Relaxed structures from a DFT study of the reaction O-SiH2(NHtBu)* + H2O2 → O-SiH(NHtBu)(OH)* + H2O (oxidant's insertion; following O-H* + SiH2(NHtBu)2 → O-SiH2(NHtBu)* + tBuNH2; the grafted Si is bonded to one O of the surface) on α-cristobalite SiO2(101) with 4.9 single silanols per nm²

They can include metastable forms, forms that only their symmetry keeps from distorting, and reference structures, such as a clean host or a free molecule. Many lattices were held, and may come from another functional. Learned potentials proposed many of the starting structures, and made any amorphous part.

A slab (4 C, 29 H, 1 N, 66 O and 33 Si atoms), relaxed in r2SCAN+rVV10 with the first 40 atoms held:
133
Lattice="12.8567 0 0 -2.0524 12.6918 0 0 0 25" pbc="T T F"
H 7.08 2.814 6
H 3.353 5.987 6
H -0.375 9.16 6
H 8.755 12.333 6
H 1.73 0.184 6.474
H 10.859 3.357 6.474
H 7.132 6.53 6.474
H 3.405 9.703 6.474
O 5.86 1.102 7.332
O 2.133 4.275 7.332
O 11.262 7.448 7.332
O 7.535 10.621 7.332
Si 6.589 2.542 7.355
Si 2.862 5.715 7.355
Si -0.866 8.888 7.355
Si 8.264 12.061 7.355
Si 2.254 0.295 7.843
O 9.267 0.518 7.774
Si 11.383 3.467 7.843
O 5.539 3.691 7.774
Si 7.656 6.64 7.843
O 1.812 6.864 7.774
Si 3.929 9.813 7.843
O 10.941 10.037 7.774
O 0 2.816 7.898
O 9.129 5.989 7.898
O 5.402 9.162 7.898
O 1.675 12.335 7.898
Si 5.232 0.017 8.345
O 2.383 1.84 8.29
Si 1.505 3.19 8.345
O 11.512 5.013 8.29
Si 10.634 6.363 8.345
O 7.785 8.186 8.29
Si 6.907 9.536 8.345
O 4.058 11.358 8.29
O 7.806 2.577 8.414
O 4.078 5.75 8.414
O 0.351 8.923 8.414
O 9.481 12.096 8.414
Si 9.109 1.723 8.848
Si 1.643 8.065 8.849
Si 10.778 11.239 8.847
O 10.41 2.679 8.865
Si 5.377 4.893 8.859
O 6.682 5.847 8.865
O 2.956 9.011 8.869
O -0.772 12.19 8.868
O 5.283 0.636 9.834
O 1.547 3.832 9.823
O 10.707 7.008 9.815
O 6.9 10.11 9.866
O 1.365 7.496 10.334
O 10.534 10.672 10.339
O 8.945 1.162 10.353
O 5.194 4.334 10.367
O 0.146 2.101 11.208
O 9.204 5.329 11.164
Si 10.018 6.727 11.234
O 1.818 11.605 11.222
Si 4.629 0.341 11.278
Si 0.898 3.535 11.263
O 5.475 8.485 11.385
Si 6.293 9.879 11.35
O 3.585 1.532 11.609
O -0.156 4.706 11.618
O 9.006 7.939 11.556
O 5.33 11.119 11.731
Si 11.092 10.838 11.848
Si 9.443 1.391 11.877
Si 5.661 4.506 11.912
O 3.36 6.977 11.939
Si 1.897 7.642 11.853
O -0.299 10.188 11.955
O 10.907 0.762 12.129
O 7.156 3.928 12.13
O 9.563 2.959 12.259
Si 8.701 4.319 12.336
O 2.046 9.186 12.309
Si 1.221 10.583 12.343
O -1.637 12.389 12.28
O 5.782 0.377 12.414
Si 12.465 1.092 12.366
O 2.06 3.551 12.389
O 5.735 6.056 12.366
O 11.151 6.708 12.387
Si 4.839 7.406 12.423
O 7.483 9.858 12.457
Si 3.367 2.662 12.749
Si -0.387 5.841 12.75
Si 8.834 9.026 12.739
O 8.382 0.649 12.831
O 4.646 3.649 12.838
O 0.88 6.838 12.83
O 10.079 10.045 12.832
Si 5.098 12.298 12.815
O -0.152 1.802 13.817
O 8.945 5.072 13.773
O 1.33 11.295 13.787
O 4.724 8.013 13.913
H 0.762 1.764 14.142
H 9.842 4.973 14.13
H 8.876 7.238 14.072
O 8.702 8.192 14.15
O 3.007 1.931 14.162
O -0.741 5.124 14.172
H 3.337 1.028 14.277
H -0.415 4.223 14.293
O 4.965 11.698 14.299
H 1.971 10.839 14.437
H 5.464 7.989 14.567
H 3.593 9.478 14.874
H 7.447 8.232 15.244
H 0.676 9.014 15.234
H 1.936 7.769 15.27
N 3.104 10.169 15.451
Si 4.076 11.59 15.656
H 5.228 0.072 15.766
O 6.612 8.159 15.776
C 1.389 8.495 15.879
O 6.371 9.565 16.064
C 2.355 9.481 16.534
H 0.827 7.945 16.638
H 0.91 11.094 16.678
H 4.972 11.596 16.839
H 3.911 8.005 16.871
H 6.45 9.557 17.029
C 1.583 10.529 17.329
C 3.317 8.719 17.449
H 2.259 11.236 17.824
H 4.001 9.408 17.956
H 0.985 10.047 18.107
H 2.765 8.165 18.214

A slab (4 C, 29 H, 1 N, 66 O and 33 Si atoms), relaxed in r2SCAN+rVV10 with the first 40 atoms held:
133
Lattice="12.8567 0 0 -2.0524 12.6918 0 0 0 25" pbc="T T F"
H 7.08 2.814 6
H 3.353 5.987 6
H -0.375 9.16 6
H 8.755 12.333 6
H 1.73 0.184 6.474
H 10.859 3.357 6.474
H 7.132 6.53 6.474
H 3.405 9.703 6.474
O 5.86 1.102 7.332
O 2.133 4.275 7.332
O 11.262 7.448 7.332
O 7.535 10.621 7.332
Si 6.589 2.542 7.355
Si 2.862 5.715 7.355
Si -0.866 8.888 7.355
Si 8.264 12.061 7.355
Si 2.254 0.295 7.843
O 9.267 0.518 7.774
Si 11.383 3.467 7.843
O 5.539 3.691 7.774
Si 7.656 6.64 7.843
O 1.812 6.864 7.774
Si 3.929 9.813 7.843
O 10.941 10.037 7.774
O 0 2.816 7.898
O 9.129 5.989 7.898
O 5.402 9.162 7.898
O 1.675 12.335 7.898
Si 5.232 0.017 8.345
O 2.383 1.84 8.29
Si 1.505 3.19 8.345
O 11.512 5.013 8.29
Si 10.634 6.363 8.345
O 7.785 8.186 8.29
Si 6.907 9.536 8.345
O 4.058 11.358 8.29
O 7.806 2.577 8.414
O 4.078 5.75 8.414
O 0.351 8.923 8.414
O 9.481 12.096 8.414
Si 9.109 1.723 8.849
Si 1.644 8.066 8.849
Si 10.779 11.239 8.848
O 10.41 2.678 8.866
Si 5.378 4.892 8.86
O 6.682 5.847 8.866
O 2.956 9.012 8.87
O -0.772 12.191 8.868
O 5.284 0.636 9.833
O 1.547 3.831 9.824
O 10.687 7.008 9.819
O 6.908 10.116 9.86
O 1.367 7.505 10.337
O 10.548 10.672 10.341
O 8.941 1.156 10.353
O 5.192 4.334 10.369
O 0.136 2.107 11.208
O 9.209 5.325 11.186
Si 10.014 6.729 11.248
O 1.821 11.602 11.222
Si 4.63 0.341 11.275
Si 0.896 3.537 11.263
Si 6.301 9.879 11.341
O 5.505 8.474 11.384
O 3.582 1.527 11.606
O -0.154 4.711 11.619
O 9 7.934 11.595
O 5.315 11.109 11.703
Si 9.44 1.38 11.877
Si 5.66 4.503 11.914
O 3.374 6.983 11.926
Si 1.91 7.643 11.853
Si 11.098 10.844 11.852
O -0.292 10.198 11.981
O 10.905 0.752 12.129
O 7.153 3.919 12.129
O 9.555 2.945 12.264
Si 8.697 4.309 12.348
O 2.053 9.187 12.323
Si 1.233 10.585 12.35
O -1.629 12.398 12.277
O 5.783 0.375 12.411
Si 12.461 1.094 12.364
O 2.057 3.545 12.39
O 5.735 6.049 12.374
O 11.162 6.716 12.386
Si 4.851 7.407 12.429
O 7.491 9.892 12.445
Si 3.365 2.656 12.747
O 8.384 0.623 12.832
O 4.642 3.643 12.838
Si -0.38 5.847 12.75
O 0.895 6.836 12.829
Si 8.83 9.045 12.758
O 10.082 10.06 12.835
Si 5.093 12.281 12.794
O -0.164 1.8 13.819
O 8.929 5.042 13.793
O 1.364 11.318 13.788
O 4.713 8.023 13.905
H 0.751 1.769 14.143
H 9.834 4.992 14.136
H 3.29 0.987 14.226
O 3.012 1.912 14.156
O -0.73 5.133 14.175
H 8.746 7.318 14.174
O 8.677 8.285 14.197
H -0.409 4.23 14.294
O 4.955 11.647 14.266
H 1.981 10.862 14.442
H 5.44 8.146 14.585
H 3.522 9.394 14.788
H 1.795 7.78 15.159
H 0.63 9.115 15.242
H 7.307 8.573 15.362
N 3.147 10.076 15.457
Si 4.237 11.377 15.692
C 1.322 8.504 15.828
O 6.437 8.47 15.788
H 6.221 9.32 16.207
H 3.556 12.597 16.163
C 2.378 9.363 16.521
H 0.742 7.946 16.568
H 3.82 7.75 16.686
O 5.408 10.963 16.783
H 1.069 11.066 16.834
H 6.005 11.662 17.067
C 3.306 8.463 17.338
C 1.71 10.399 17.418
H 4.062 9.049 17.865
H 2.449 11.005 17.952
H 2.731 7.896 18.076
H 1.093 9.898 18.167

A slab (4 C, 29 H, 1 N, 66 O and 33 Si atoms), relaxed in r2SCAN+rVV10 with the first 40 atoms held:
133
Lattice="12.8567 0 0 -2.0524 12.6918 0 0 0 25" pbc="T T F"
H 7.08 2.814 6
H 3.353 5.987 6
H -0.375 9.16 6
H 8.755 12.333 6
H 1.73 0.184 6.474
H 10.859 3.357 6.474
H 7.132 6.53 6.474
H 3.405 9.703 6.474
O 5.86 1.102 7.332
O 2.133 4.275 7.332
O 11.262 7.448 7.332
O 7.535 10.621 7.332
Si 6.589 2.542 7.355
Si 2.862 5.715 7.355
Si -0.866 8.888 7.355
Si 8.264 12.061 7.355
Si 2.254 0.295 7.843
O 9.267 0.518 7.774
Si 11.383 3.467 7.843
O 5.539 3.691 7.774
Si 7.656 6.64 7.843
O 1.812 6.864 7.774
Si 3.929 9.813 7.843
O 10.941 10.037 7.774
O 0 2.816 7.898
O 9.129 5.989 7.898
O 5.402 9.162 7.898
O 1.675 12.335 7.898
Si 5.232 0.017 8.345
O 2.383 1.84 8.29
Si 1.505 3.19 8.345
O 11.512 5.013 8.29
Si 10.634 6.363 8.345
O 7.785 8.186 8.29
Si 6.907 9.536 8.345
O 4.058 11.358 8.29
O 7.806 2.577 8.414
O 4.078 5.75 8.414
O 0.351 8.923 8.414
O 9.481 12.096 8.414
Si 9.103 1.721 8.844
Si 5.382 4.895 8.844
O 10.41 2.671 8.866
O 6.68 5.853 8.864
Si 1.649 8.064 8.854
O 2.954 9.019 8.867
Si 10.775 11.239 8.854
O -0.771 12.186 8.867
O 5.261 0.616 9.848
O 1.565 3.792 9.845
O 10.686 7.016 9.816
O 6.916 10.172 9.83
O 8.864 1.149 10.33
O 5.219 4.303 10.336
O 1.45 7.477 10.348
O 10.52 10.691 10.352
O 0.155 2.074 11.241
O 9.266 5.298 11.185
Si 4.63 0.367 11.311
Si 0.916 3.5 11.292
Si 10.031 6.724 11.255
O 5.467 8.53 11.272
Si 6.284 9.929 11.291
O 1.78 11.652 11.311
O -0.121 4.694 11.623
O 8.99 7.9 11.612
O 3.635 1.594 11.658
O 5.292 11.143 11.673
Si 9.437 1.339 11.83
O 10.89 0.657 11.936
Si 5.739 4.537 11.85
Si 1.939 7.648 11.882
Si 11.055 10.823 11.875
O -0.328 10.18 11.956
O 7.204 3.909 12.097
O 3.419 7.034 12.089
O 9.602 2.899 12.223
O 5.847 6.105 12.21
Si 8.757 4.269 12.336
O 2.043 9.205 12.303
O 5.792 0.398 12.444
Si 12.398 1.06 12.358
O 2.062 3.517 12.448
O 11.196 6.717 12.377
Si 4.954 7.443 12.361
O 7.465 9.907 12.392
Si 1.18 10.576 12.374
O -1.67 12.364 12.363
O 8.405 0.612 12.833
Si 3.444 2.75 12.773
O 4.686 3.777 12.81
Si -0.358 5.832 12.751
O 0.917 6.826 12.834
Si 8.767 9.023 12.76
O 10.052 10 12.844
Si 5.102 12.287 12.801
O 12.454 1.816 13.785
O 8.977 4.968 13.794
O 5.084 8.054 13.867
O 1.247 11.196 13.865
H 9.881 4.924 14.142
O -0.714 5.109 14.168
H 5.983 8.208 14.191
O 8.416 8.299 14.173
O 3.305 2.101 14.27
H -0.443 4.184 14.257
H 8.716 7.388 14.288
O 4.97 11.621 14.259
H 0.096 1.375 14.52
H 1.926 10.747 14.489
H 4.053 1.571 14.571
H 3.582 9.418 14.796
H 0.061 12.163 14.988
H 1.741 7.783 15.228
H 1.976 1.594 15.32
N 3.118 10.081 15.422
H 0.587 9.1 15.516
Si 4.128 11.477 15.646
O 1.235 1.057 15.677
H 3.27 12.673 15.842
O -0.166 12.472 15.892
C 1.357 8.478 15.981
H 3.923 7.708 16.484
C 2.489 9.331 16.552
H 0.889 7.887 16.773
H 5.089 11.372 16.766
H 1.226 11.021 17.096
C 3.529 8.425 17.211
H 4.364 9.008 17.61
C 1.942 10.338 17.558
H 3.081 7.864 18.035
H 2.749 10.93 18.008
H 1.436 9.814 18.372

A slab (4 C, 29 H, 1 N, 66 O and 33 Si atoms), relaxed in r2SCAN+rVV10 with the first 40 atoms held:
133
Lattice="12.8567 0 0 -2.0524 12.6918 0 0 0 25" pbc="T T F"
H 7.08 2.814 6
H 3.353 5.987 6
H -0.375 9.16 6
H 8.755 12.333 6
H 1.73 0.184 6.474
H 10.859 3.357 6.474
H 7.132 6.53 6.474
H 3.405 9.703 6.474
O 5.86 1.102 7.332
O 2.133 4.275 7.332
O 11.262 7.448 7.332
O 7.535 10.621 7.332
Si 6.589 2.542 7.355
Si 2.862 5.715 7.355
Si -0.866 8.888 7.355
Si 8.264 12.061 7.355
Si 2.254 0.295 7.843
O 9.267 0.518 7.774
Si 11.383 3.467 7.843
O 5.539 3.691 7.774
Si 7.656 6.64 7.843
O 1.812 6.864 7.774
Si 3.929 9.813 7.843
O 10.941 10.037 7.774
O 0 2.816 7.898
O 9.129 5.989 7.898
O 5.402 9.162 7.898
O 1.675 12.335 7.898
Si 5.232 0.017 8.345
O 2.383 1.84 8.29
Si 1.505 3.19 8.345
O 11.512 5.013 8.29
Si 10.634 6.363 8.345
O 7.785 8.186 8.29
Si 6.907 9.536 8.345
O 4.058 11.358 8.29
O 7.806 2.577 8.414
O 4.078 5.75 8.414
O 0.351 8.923 8.414
O 9.481 12.096 8.414
Si 9.101 1.72 8.842
O 10.41 2.669 8.866
Si 5.381 4.892 8.851
O 6.68 5.851 8.866
Si 1.651 8.068 8.852
O 2.957 9.019 8.867
Si 10.776 11.238 8.856
O -0.772 12.189 8.866
O 5.306 0.638 9.83
O 10.68 7.017 9.815
O 6.914 10.168 9.832
O 1.52 3.783 9.855
O 8.846 1.137 10.319
O 5.209 4.308 10.349
O 1.46 7.506 10.356
O 10.546 10.676 10.352
O 9.252 5.304 11.188
O 1.779 11.653 11.211
Si 4.642 0.359 11.266
Si 0.911 3.531 11.332
Si 10.017 6.73 11.25
O 5.509 8.504 11.295
Si 6.294 9.922 11.299
O 0.142 2.112 11.359
O 3.624 1.577 11.577
O 8.976 7.91 11.602
O -0.088 4.744 11.703
O 5.283 11.122 11.68
Si 9.423 1.33 11.816
O 10.868 0.63 11.908
Si 5.725 4.508 11.873
Si 1.951 7.703 11.885
Si 11.069 10.834 11.878
O -0.306 10.209 11.998
O 7.2 3.901 12.103
O 3.42 7.069 12.106
O 9.598 2.89 12.194
Si 8.757 4.259 12.331
O 5.813 6.071 12.264
O 2.071 9.259 12.311
Si 1.211 10.635 12.347
O -1.675 12.38 12.338
O 5.773 0.375 12.423
Si 12.349 1.046 12.404
O 2.101 3.529 12.443
O 11.175 6.738 12.375
Si 4.962 7.436 12.386
O 7.479 9.929 12.397
Si 3.449 2.687 12.733
O 8.383 0.614 12.821
O 4.693 3.707 12.831
Si -0.356 5.915 12.795
O 0.916 6.915 12.844
Si 8.775 9.033 12.754
O 10.068 9.999 12.842
Si 5.09 12.281 12.794
O 8.993 4.94 13.795
O 1.359 11.371 13.785
O 12.205 1.649 13.884
O 5.098 8.057 13.89
H 3.412 0.925 14.126
H 9.895 4.875 14.146
O 3.29 1.89 14.165
H 6.001 8.217 14.201
O 8.421 8.305 14.169
O -0.719 5.316 14.256
H 8.738 7.4 14.281
O 4.97 11.629 14.259
H 1.963 10.878 14.433
H 0.059 1.999 14.452
H -0.037 4.804 14.729
H 3.565 9.423 14.769
H 2.07 2.312 15.182
H 1.775 7.768 15.157
H 0.615 9.094 15.33
N 3.12 10.088 15.407
O 1.389 4.048 15.526
O 1.241 2.608 15.652
Si 4.185 11.437 15.669
C 1.344 8.48 15.867
H 3.377 12.637 15.988
H 1.551 4.293 16.448
H 3.901 7.744 16.525
C 2.436 9.341 16.498
H 0.811 7.913 16.635
H 5.194 11.224 16.733
H 1.128 11.017 16.936
C 3.437 8.442 17.228
C 1.818 10.35 17.461
H 4.229 9.031 17.697
H 2.936 7.862 18.009
H 2.586 10.96 17.951
H 1.264 9.831 18.245

A slab (4 C, 29 H, 1 N, 66 O and 33 Si atoms), relaxed in r2SCAN+rVV10 with the first 40 atoms held:
133
Lattice="12.8567 0 0 -2.0524 12.6918 0 0 0 25" pbc="T T F"
H 7.08 2.814 6
H 3.353 5.987 6
H -0.375 9.16 6
H 8.755 12.333 6
H 1.73 0.184 6.474
H 10.859 3.357 6.474
H 7.132 6.53 6.474
H 3.405 9.703 6.474
O 5.86 1.102 7.332
O 2.133 4.275 7.332
O 11.262 7.448 7.332
O 7.535 10.621 7.332
Si 6.589 2.542 7.355
Si 2.862 5.715 7.355
Si -0.866 8.888 7.355
Si 8.264 12.061 7.355
Si 2.254 0.295 7.843
O 9.267 0.518 7.774
Si 11.383 3.467 7.843
O 5.539 3.691 7.774
Si 7.656 6.64 7.843
O 1.812 6.864 7.774
Si 3.929 9.813 7.843
O 10.941 10.037 7.774
O 0 2.816 7.898
O 9.129 5.989 7.898
O 5.402 9.162 7.898
O 1.675 12.335 7.898
Si 5.232 0.017 8.345
O 2.383 1.84 8.29
Si 1.505 3.19 8.345
O 11.512 5.013 8.29
Si 10.634 6.363 8.345
O 7.785 8.186 8.29
Si 6.907 9.536 8.345
O 4.058 11.358 8.29
O 7.806 2.577 8.414
O 4.078 5.75 8.414
O 0.351 8.923 8.414
O 9.481 12.096 8.414
Si 5.379 4.889 8.847
Si 1.651 8.064 8.848
Si 9.109 1.721 8.85
O 10.408 2.679 8.864
O 6.677 5.851 8.864
O 2.953 9.023 8.867
Si 10.781 11.237 8.856
O -0.772 12.193 8.866
O 5.214 0.631 9.839
O 1.53 3.862 9.805
O 10.679 7.016 9.817
O 6.876 10.2 9.827
O 5.205 4.262 10.324
O 1.466 7.456 10.333
O 8.945 1.15 10.354
O 10.591 10.666 10.357
O 0.148 2.148 11.22
Si 0.87 3.598 11.245
O 9.193 5.368 11.207
Si 4.592 0.458 11.319
Si 9.998 6.773 11.252
O 5.447 8.565 11.271
Si 6.255 9.97 11.3
O 1.759 11.735 11.414
O 3.592 1.684 11.643
O -0.196 4.769 11.576
O 8.989 7.988 11.576
Si 5.706 4.515 11.842
O 5.256 11.162 11.751
Si 9.462 1.397 11.871
Si 1.95 7.66 11.863
Si 11.096 10.855 11.889
O 10.926 0.776 12.123
O 7.171 3.896 12.114
O 5.854 6.1 12.109
O 3.424 7.038 12.109
O -0.295 10.223 12.104
O 9.586 2.968 12.223
O 2.082 9.225 12.227
Si 8.71 4.317 12.348
Si 4.973 7.429 12.325
O -1.629 12.419 12.275
O 5.814 0.537 12.38
Si 12.48 1.125 12.372
O 2.035 3.685 12.356
O 11.149 6.773 12.392
O 7.452 9.965 12.385
Si 1.242 10.594 12.451
Si -0.391 5.892 12.729
Si 8.763 9.091 12.741
O 8.414 0.647 12.844
Si 3.349 2.835 12.769
O 4.646 3.81 12.835
O 0.893 6.874 12.806
O 10.041 10.078 12.845
Si 5.067 12.378 12.807
O -0.139 1.831 13.822
O 8.923 5.008 13.811
O 5.186 7.971 13.846
O 1.475 11.073 13.978
H 6.099 8.114 14.139
O 8.398 8.343 14.143
H 0.766 1.792 14.171
O 2.976 2.214 14.209
H 9.824 4.955 14.163
O -0.726 5.171 14.152
H -0.362 4.288 14.293
H 8.747 7.452 14.273
O 4.775 11.89 14.321
H 2.191 10.546 14.497
H 3.699 9.085 14.639
H 3.726 1.871 14.753
H 5.714 0.742 15.058
H 2.488 7.241 15.189
H 1.117 8.368 15.229
N 3.391 9.767 15.336
H 1.767 12.343 15.274
H 6.046 10.085 15.52
O 4.982 1.152 15.556
Si 4.762 10.822 15.573
C 1.904 7.909 15.833
O 2.239 12.677 16.07
C 2.797 8.972 16.466
H 1.43 7.298 16.605
H 4.529 7.672 16.642
H 1.145 10.341 16.783
H 4.655 11.576 16.831
C 3.902 8.299 17.283
C 1.963 9.89 17.351
H 4.54 9.043 17.774
H 2.563 10.696 17.78
H 3.474 7.668 18.067
H 1.528 9.313 18.171

A slab (4 C, 29 H, 1 N, 66 O and 33 Si atoms), relaxed in r2SCAN+rVV10 with the first 40 atoms held:
133
Lattice="12.8567 0 0 -2.0524 12.6918 0 0 0 25" pbc="T T F"
H 7.08 2.814 6
H 3.353 5.987 6
H -0.375 9.16 6
H 8.755 12.333 6
H 1.73 0.184 6.474
H 10.859 3.357 6.474
H 7.132 6.53 6.474
H 3.405 9.703 6.474
O 5.86 1.102 7.332
O 2.133 4.275 7.332
O 11.262 7.448 7.332
O 7.535 10.621 7.332
Si 6.589 2.542 7.355
Si 2.862 5.715 7.355
Si -0.866 8.888 7.355
Si 8.264 12.061 7.355
Si 2.254 0.294 7.843
O 9.266 0.518 7.774
Si 11.383 3.467 7.843
O 5.539 3.691 7.774
Si 7.656 6.64 7.843
O 1.812 6.864 7.774
Si 3.929 9.813 7.843
O 10.942 10.037 7.774
O 0 2.816 7.898
O 9.129 5.989 7.898
O 5.402 9.162 7.898
O 1.675 12.335 7.898
Si 5.232 0.017 8.345
O 2.383 1.84 8.29
Si 1.505 3.19 8.345
O 11.512 5.013 8.29
Si 10.634 6.363 8.345
O 7.785 8.186 8.29
Si 6.907 9.536 8.345
O 4.058 11.358 8.29
O 7.806 2.577 8.414
O 4.078 5.75 8.414
O 0.351 8.923 8.414
O 9.48 12.096 8.414
Si 9.105 1.721 8.846
Si 5.382 4.893 8.848
Si 1.65 8.065 8.85
Si 10.776 11.238 8.849
O 10.41 2.672 8.866
O 6.679 5.854 8.864
O 2.954 9.02 8.869
O -0.772 12.188 8.87
O 1.559 3.813 9.833
O 10.691 7.019 9.816
O 6.93 10.179 9.827
O 5.221 0.616 9.851
O 8.89 1.151 10.338
O 5.222 4.299 10.338
O 1.451 7.473 10.341
O 10.534 10.657 10.338
O 9.279 5.302 11.191
Si 4.626 0.398 11.34
O 0.172 2.107 11.258
Si 0.939 3.534 11.294
Si 10.042 6.728 11.257
O 5.483 8.535 11.258
Si 6.296 9.935 11.288
O 1.779 11.676 11.383
O -0.115 4.717 11.63
O 9.001 7.907 11.615
O 3.627 1.607 11.724
O 5.307 11.148 11.67
Si 9.461 1.347 11.839
Si 5.743 4.532 11.854
Si 1.966 7.643 11.865
Si 11.077 10.804 11.853
O 10.923 0.68 11.965
O -0.31 10.15 11.966
O 7.213 3.904 12.088
O 3.443 7.02 12.056
O 9.615 2.906 12.236
O 5.88 6.109 12.188
Si 12.447 1.051 12.342
Si 8.76 4.272 12.337
Si 4.975 7.435 12.335
O 2.087 9.202 12.279
O -1.625 12.356 12.288
O 5.833 0.424 12.418
O 2.091 3.576 12.423
O 11.206 6.735 12.381
O 7.475 9.91 12.394
Si 1.197 10.549 12.391
O 8.442 0.602 12.84
Si 3.449 2.779 12.844
O 4.695 3.808 12.829
Si -0.341 5.859 12.751
O 0.939 6.847 12.831
Si 8.78 9.031 12.759
O 10.062 10.018 12.842
Si 5.12 12.299 12.794
O -0.275 1.715 13.82
O 8.976 4.978 13.795
O 5.092 8.046 13.845
O 1.242 11.075 13.927
H 9.879 4.93 14.143
O -0.696 5.169 14.186
H 5.988 8.2 14.175
O 8.447 8.311 14.181
O 4.975 11.626 14.246
H 8.715 7.387 14.269
H 0.292 1.203 14.423
O 3.373 2.231 14.35
H -0.293 4.311 14.365
H 1.976 10.648 14.536
H 2.752 1.529 14.613
H 0.212 12.102 14.612
H 3.635 9.389 14.741
O 1.677 0.12 15.021
H 1.834 7.698 15.197
N 3.17 10.022 15.397
H 0.677 8.978 15.598
Si 4.187 11.422 15.654
C 1.484 8.356 15.997
H 3.336 12.588 15.966
H 4.096 7.63 16.325
O -0.21 12.57 16.44
C 2.628 9.213 16.534
H -1.024 12.082 16.634
H 5.199 11.225 16.719
H 1.073 7.726 16.791
C 3.724 8.308 17.097
H 1.381 10.865 17.199
H 4.565 8.897 17.475
C 2.117 10.168 17.608
H 3.334 7.705 17.921
H 2.935 10.751 18.048
H 1.651 9.603 18.418

A slab (4 C, 27 H, 1 N, 64 O and 33 Si atoms), relaxed in r2SCAN+rVV10 with the first 40 atoms held:
129
Lattice="12.8567 0 0 -2.0524 12.6918 0 0 0 25" pbc="T T F"
H 7.08 2.814 6
H 3.353 5.987 6
H -0.375 9.16 6
H 8.755 12.333 6
H 1.73 0.184 6.474
H 10.859 3.357 6.474
H 7.132 6.53 6.474
H 3.405 9.703 6.474
O 5.86 1.102 7.332
O 2.133 4.275 7.332
O 11.262 7.448 7.332
O 7.535 10.621 7.332
Si 6.589 2.542 7.355
Si 2.862 5.715 7.355
Si -0.866 8.888 7.355
Si 8.264 12.061 7.355
Si 2.254 0.294 7.843
O 9.266 0.518 7.774
Si 11.383 3.467 7.843
O 5.539 3.691 7.774
Si 7.656 6.64 7.843
O 1.812 6.864 7.774
Si 3.929 9.813 7.843
O 10.942 10.037 7.774
O 0 2.816 7.898
O 9.129 5.989 7.898
O 5.402 9.162 7.898
O 1.675 12.335 7.898
Si 5.232 0.017 8.345
O 2.383 1.84 8.29
Si 1.505 3.19 8.345
O 11.512 5.013 8.29
Si 10.634 6.363 8.345
O 7.785 8.186 8.29
Si 6.907 9.536 8.345
O 4.058 11.358 8.29
O 7.806 2.577 8.414
O 4.078 5.75 8.414
O 0.351 8.923 8.414
O 9.48 12.096 8.414
Si 9.109 1.722 8.848
O 10.409 2.679 8.865
Si 5.378 4.891 8.855
O 6.68 5.848 8.866
Si 1.65 8.067 8.853
O 2.956 9.017 8.868
Si 10.776 11.238 8.852
O -0.773 12.189 8.868
O 5.278 0.634 9.835
O 1.54 3.833 9.823
O 10.671 7.013 9.819
O 6.901 10.159 9.837
O 8.938 1.153 10.348
O 10.533 10.668 10.343
O 5.187 4.311 10.353
O 1.441 7.501 10.353
O 0.12 2.126 11.222
O 9.179 5.35 11.193
Si 9.985 6.754 11.249
O 1.763 11.652 11.239
Si 4.607 0.372 11.277
Si 0.881 3.557 11.265
O 5.474 8.522 11.321
Si 6.269 9.936 11.303
O 3.585 1.585 11.589
O -0.159 4.745 11.608
O 8.973 7.962 11.589
O 5.276 11.157 11.665
Si 9.429 1.393 11.873
Si 5.662 4.507 11.891
Si 1.911 7.687 11.891
Si 11.059 10.841 11.865
O -0.327 10.202 12
O 10.89 0.765 12.137
O 7.143 3.912 12.129
O 3.382 7.06 12.112
O 9.554 2.962 12.236
Si 8.686 4.318 12.348
O 5.762 6.073 12.275
O 2.033 9.24 12.322
O -1.661 12.399 12.276
O 5.752 0.4 12.424
Si 12.447 1.104 12.373
O 2.041 3.578 12.393
O 11.137 6.737 12.386
Si 4.919 7.444 12.4
O 7.453 9.953 12.404
Si 1.189 10.626 12.366
Si 3.356 2.698 12.744
Si -0.399 5.875 12.744
O 8.359 0.654 12.823
O 4.625 3.699 12.838
O 0.867 6.878 12.83
Si 8.758 9.068 12.756
O 10.04 10.051 12.846
Si 5.071 12.309 12.786
O -0.166 1.808 13.826
O 8.911 5.027 13.802
O 1.322 11.337 13.812
O 5.043 8.06 13.906
H 9.818 4.986 14.141
H 3.32 1.037 14.244
H 0.744 1.765 14.156
O 3.012 1.95 14.151
O -0.743 5.157 14.167
H 8.692 7.401 14.247
H 5.941 8.23 14.224
O 8.423 8.324 14.165
O 4.959 11.644 14.245
H -0.406 4.261 14.296
H 1.951 10.861 14.452
H 3.566 9.436 14.821
H 1.794 7.793 15.235
H 0.613 9.109 15.353
N 3.115 10.122 15.431
Si 4.166 11.487 15.658
C 1.342 8.52 15.916
H 3.347 12.69 15.932
C 2.412 9.415 16.538
H 3.882 7.828 16.672
H 0.809 7.963 16.691
H 5.171 11.319 16.733
H 1.087 11.103 16.874
C 3.401 8.558 17.33
C 1.765 10.46 17.442
H 4.18 9.174 17.787
H 2.517 11.092 17.928
H 2.887 8.012 18.126
H 1.192 9.969 18.232
